Computed values

Ga4BP4Sb (space group R3m)
functional: r2SCAN+SOC
ΔH_f: -0.18 eV per atom